First-principles data

ZrP2 [Pnma] was studied in GGA-PBEsol, where its formation energy equals -1.11 eV atom⁻¹.

A nanosheet of Ge2Sc2S5 [P-3m1] (1L) was studied in GGA-PBE (remark: doubtful: it includes the strain energy of another functional's geometry), where its formation energy equals -1.13 eV atom⁻¹.